We ran PBEsol on r²SCAN geometries on tantalum-site yttrium in Ta4N5 (space group #87) (element-rich limits at μi = μi(pure element) or where a vacancy formation energy reaches zero, other compounds neglected) (remark: not checked against measurements) and found that its defect formation energy of dissolved Y, Ta-rich chemical potentials, bulk Y reference is -0.06 eV and its defect formation energy of dissolved Y, N-rich chemical potentials, bulk Y reference is -2.89 eV.